hcp Co(10-10) surface (13.0 Å thick film) was studied in DFT-PBE, where its N(E) within ~0.2 eV of E_F equals 0.947 states/eV per atom, its spin polarisation in the vicinity of the Fermi level equals -66.99 % and its maximum atom-resolved spin moment equals 1.799 μ_B.
Within DFT-PBEsol, Al6P3As2Sb(100) surface in C2 (12.0 Å thick film) is found to have an EA of 4.50 eV.
Within PET-OMat-S (machine-learned potential), Si6Sn5Ge in P31m is found to have a volume per atom of 26.8 Å³ per atom.
The (110) surface plane of chromatite (CaCrO4) (10.4 Å thick film) was studied in PBEsol+U (remark: doubtful: it includes the strain energy of another functional's geometry), where its γ_surf equals 0.47 J/m².
As substituting for Se (site 1 of 2) in In3GaSe2S2 in P3m1 (1 in 8) was studied in PET-MAD-S 1.6+D3(BJ) (machine-learned potential), where its energy of substitution equals 1.64 eV.
Within PBE+SOC, YInGaAlN4 in Cm is found to have a calculated energy gap of 1.31 eV.
Within PET-OMat-S (machine-learned potential), SrLaPd4As4(010) surface in C2/m (6.5 Å thick film) is found to have a γ_surf of 0.76 J/m².
A neutral hydrogen vacancy in fluorite-type LuH2 (24-atom supercell, H-rich conditions) was studied in PET-MAD-S 1.6 (machine-learned potential), where its defect formation enthalpy ΔH_f equals 1.06 eV.
Within PBE+D3, InGaAl2P3As in Pm (remark: doubtful: it includes the strain energy of another functional's geometry) is found to have an enthalpy of mixing ΔH_mix from the Pm end members Ga2Al2P3As and In2Al2P3As of 2.066 meV atom⁻¹.
MgZnGe2O6 in R3 was studied in DFT-PBE, where its D_calc equals 5.379 g/cm^3, its mean NN distance equals 1.923 angstrom, its unit cell dimension a equals 5.025 angstrom, its c equals 14.02 angstrom and its mean bond length at the Ge site for 6-fold coordination equals 1.933 angstrom.
Si2CGe in Pmn21 was studied in DFT (LDA) (remark: doubtful: it includes the strain energy of another functional's geometry), where its formation energy equals 0.24 eV per atom.
A neutral As vacancy (site 1 of 5) in Ga2Al5P2As5 in Cm (42-atom cell, from the pure elements) was studied in SevenNet-0 (machine-learned potential), where its defect formation enthalpy ΔH_f equals 3.41 eV.